Task: estimate the ωB97M-V/SMD//B3LYP-D4 with no outer waters result for [TaO(C6H4NO2)(OH)2(H2O)] (solvent: water) (distorted octahedral, singlet, ligand bound by 1 carboxyl O and 1 ring N; ligand, in any protonation state: picolinate).
Answer: intrinsic atomic orbital charge on Ta 1.87 e, intrinsic atomic orbital charge on the picolinate ligand -0.40 e, mean intrinsic atomic orbital charge per hydroxide ligand -0.42 e, intrinsic atomic orbital charge on the oxo ligand -0.78 e, intrinsic atomic orbital charge on the water ligand 0.14 e and intrinsic atomic orbital charge on the most positive H 0.436 e

Task: estimate the ωB97M-V/SMD//B3LYP-D4 with no outer waters result for [Ta(CHO2)(OH)4(H2O)] (solvent: water) (distorted octahedral, singlet, ligand bound by 1 carboxyl O; ligand, in any protonation state: formate).
Answer: intrinsic atomic orbital charge on Ta 1.99 e, intrinsic atomic orbital charge on the CHO2 ligand -0.57 e, mean intrinsic atomic orbital charge per hydroxide ligand -0.38 e, intrinsic atomic orbital charge on the water ligand 0.10 e and intrinsic atomic orbital charge on the most positive H 0.430 e

Task: estimate the ωB97M-V/SMD//B3LYP-D4 with no outer waters result for [Ta(H3SiO4)(OH)4(H2O)] (solvent: water) (distorted octahedral, singlet, ligand bound by 1 O, protonated at O ×3; ligand, in any protonation state: silicate).
Answer: intrinsic atomic orbital charge on Ta 2.01 e, intrinsic atomic orbital charge on the H3SiO4 ligand -0.50 e, intrinsic atomic orbital charge on the water ligand 0.12 e, mean intrinsic atomic orbital charge per hydroxide ligand -0.41 e and intrinsic atomic orbital charge on the most positive H 0.433 e